Calculated properties

* monoclinic Ga3Al2P2As3 in No. 5, Fe_Ga (next to 3 As and 1 P), site fraction 1/9: SevenNet-l3i5 (machine-learned potential) ΔE_sub 1.52 eV
* tetragonal TiCuAl in No. 107, Au_Cu, site fraction 1/9: HSE06 hybrid DFT ΔE_sub -0.54 eV
* tetragonal AgCuAl2S4 in No. 121, Ge_Al, site fraction 1/8: r2SCAN meta-GGA ΔE_sub 3.09 eV
* Ta2Ni2GeSi in Pmc21, Ga substituting for Si, 1 in 4: r2SCAN+SOC (remark: doubtful: it includes the strain energy of another functional's geometry) ΔE_sub 1.06 eV